Simulation summary

## amorphous indium gallium oxide with an atomic In:Ga ratio of 3:1, O atom (bonded to 2 In and 1 Ga at 1.85 to 2.16 Å), non-defective cell, melt-quench realization 6
DFT (r2SCAN) results
remark: such values missed their lab check; a learned potential made the glass
¹⁷O quadrupolar coupling constant C_Q: 5.06 MHz
electric field gradient asymmetry parameter: 0.18

## amorphous InGaZnO_x (In/Ga/Zn molar ratio 10/1/1), O atom (bonded to 4 In; 3.64 Å from the defect) at an O vacancy holding two H (charge +2; as one H on metal and a hydroxyl; the missing O was bonded to 2 In and 1 Ga; nearest metals Ga at 1.8 Å, In at 2.0 Å, In at 2.3 Å, In at 3.2 Å and In at 3.5 Å)
DFT (r2SCAN) results
remark: such values missed their lab check; a learned potential made the glass
¹⁷O quadrupolar coupling constant C_Q: 1.65 MHz
electric field gradient asymmetry parameter: 0.55